{"compound": "CaPd2Si2", "space_group": "I4/mmm, #139", "system": "lattice parameters set to YPd2Si2 values", "method": "PET-OMAD-S (machine-learned potential)", "remark": "without LO-TO splitting", "highest-frequency Γ mode without LO–TO splitting [1/cm]": 405}
{"compound": "Bi4Te2Se", "space_group": "R-3m", "system": "+0.8% uniaxial strain along [1-100]", "method": "PET-OMAD-S+D3(BJ) (machine-learned potential)", "remark": "without LO-TO splitting", "highest-frequency Γ mode without LO–TO splitting [1/cm]": 136}